Simulation summary

Formula & System & Theory & Remark & Result \\
\hline
a-SiO$_{2}$ with OH coverage of 4.1 nm⁻² & O atom (in a molecule with no bond to the surface; bonded to C and Si; accepting an H bond from O) of intact adsorbed SiMe3(OMe), adsorbate coverage of 0.69 per nm² & r2SCAN ΔSCF on r2SCAN+rVV10 geometries & its lab check passed, but had no case like this; one small patch, and a learned potential made the glass; the surface is metastable, as it has a lower form & O 1s XPS peak position on a binding-energy scale zeroed at the adsorbate-free surface's vacuum level and calibrated with one measured line 537.70 eV; ΔE$_{B}$(O 1s) relative to the substrate line -0.51 eV; O 1s initial-state shift vs. the substrate line -0.39 eV; screening component of the substrate-referenced oxygen 1s binding-energy shift -0.12 eV \\
hydroxylated monoclinic HfO2(-111), with 2.3 terminal OH and 2.3 bridging OH per nm² & surface O atom (bonded to Hf, and to Si of the adsorbate; accepting an H bond from O; level with the adsorbate-free surface's top heavy atom) beside the adsorbed product of the step O-SiMe2(NMe2)* + H2O → O-SiMe2(OH)* + HNMe2 (earlier: SiMe2(NMe2)2 binds at O-H and loses NMe2 as HNMe2), coverage 0.76 per nm² & HSE06 ΔSCF on r2SCAN+rVV10 geometries & its lab check passed, but had no case like this; the product may have lower forms & O 1s XPS peak position on a binding-energy scale zeroed at the adsorbate-free surface's vacuum level and calibrated with one measured line 535.52 eV; ΔE$_{B}$(O 1s) relative to the substrate line 0.32 eV \\
bare Si(100) slab with p(2×2) dimer buckling & O atom (bonded to C, and to Si of the surface; O-C 1.31 Å, O-surface Si 1.83 Å) of intact adsorbed Cr(CO)6, adsorbate coverage of 0.85 per nm² & HSE06 ΔSCF on r2SCAN+rVV10 geometries & its lab check passed, but had no case like this; less sure, as electrons probably drifted into a level that the hole pulls down & O 1s XPS peak position on a binding-energy scale zeroed at the adsorbate-free surface's vacuum level and calibrated with one measured line 537.26 eV \\
a-Al$_{2}$O$_{3}$ with OH coverage of 7.2 nm⁻² & surface O atom (bonded to H and Al, and to Al of the adsorbate; 0.1 Å below the adsorbate-free surface's top heavy atom) beside intact adsorbed AlMe2Cl, adsorbate coverage of 0.90 per nm² & r2SCAN ΔSCF on r2SCAN+rVV10 geometries & its lab check passed, but had no case like this; one small patch, and a learned potential made the glass; the surface is metastable, as it has a lower form; a bond of the surface opens & O 1s XPS peak position on a binding-energy scale zeroed at the adsorbate-free surface's vacuum level and calibrated with one measured line 538.12 eV; ΔE$_{B}$(O 1s) relative to the substrate line 2.09 eV; O 1s initial-state shift vs. the substrate line 1.19 eV; screening component of the substrate-referenced oxygen 1s binding-energy shift 0.90 eV \\